a 6-atom Ir cluster on bare rutile TiO2(110), unreacted with the surface by r²SCAN+rVV10 (remark: this method missed its lab check; the program warned about an electronic state; depends on the slab's thickness) => energy of the heaped or upright form less the flat-lying form -0.66 eV
W(110) (clean surface), reaction MoCl5 → MoCl4* + Cl* at a full inhibitor layer of acetylacetone (enol) (bound by Hacac → C5H7O2* + ½ H2; 2.7 per nm²), 1.48 nm² cell by optB88-vdW//r²SCAN+rVV10 (remark: not checked against measurements; other bonds change too; the inhibitors move aside, over an unknown barrier) => reaction energy (from the separated reactants to the adsorbed products) -1.16 eV